Simulation summary

ZnCN2 in I-42d by HSE06 → E_f -0.09 eV/atom
Li₄Y₃VO₈ in C2 by r²SCAN+U → calculated band gap 1.85 eV